GW (G₀W₀@PBE) predicts that Ga2AlSbAs2 in I-4m2 has a calculated smallest direct gap of 0.850 eV.
DFT-HSE06 predicts that monoclinic RuFeSe4 in P2/m has a calculated smallest direct gap of 2.012 eV.